DFT results

Ga7P6As (space group Cm), V_P[0] (site 6 of 6), pure-element reservoirs, 28-atom supercell / PET-OMat-S+D3(BJ) (machine-learned potential) / ΔEf: 3.1 eV
Ba3SrMg4 (space group P4/mmm), neutral Ba vacancy (14-fold site), 32-atom cell, from the pure elements / PBEsol / ΔEf: 1.5 eV
Cr2YSrO8 (space group I-4m2), V_O[0] (site 2 of 2), pure-element reservoirs, 36-atom supercell / HSE06 (remark: doubtful: it includes the strain energy of another functional's geometry) / ΔEf: 2.7 eV
rock-salt ScN, V_N[0], 32-atom cell, Sc-rich growth conditions / LAK (remark: doubtful: it includes the strain energy of another functional's geometry) / ΔEf: -0.2 eV
GaCr3C2 (space group P63/mmc), V_Cr[0] (6-fold site), pure-element reservoirs, 48-atom supercell / PBEsol / ΔEf: 2.6 eV
La2CaTe3 (space group P-3m1), La_Ca[0], pure-element reservoirs, 24-atom supercell / HSE06 (remark: doubtful: it includes the strain energy of another functional's geometry) / ΔEf: 0.1 eV
Rb3K2AuBi2 (space group R-3m), neutral Rb-on-Au antisite, 32-atom cell, from the pure elements / TM (remark: doubtful: it includes the strain energy of another functional's geometry) / ΔEf: 1.2 eV
WTi3 (space group Cmcm), V_W[0], 32-atom cell, W-rich growth conditions / PBEsol / ΔEf: 1.5 eV